First-principles data

Compound, System, Functional, Remark, Base-10 logarithm of the defect diffusivity in cm²/s at 100 °C in the +2 charge state, Base-10 logarithm of the defect diffusivity in cm²/s at 200 °C in the +2 charge state, Base-10 logarithm of the defect diffusivity in cm²/s at 300 °C in the +2 charge state
oxygen vacancy in amorphous In₂O₃, "sample #6, 180 atoms", HISS + transition-state theory with r²SCAN prefactors, a learned potential made the glass; not checked against measurements; corrected for the glass's own relaxation, -18.1, -14.6, -12.2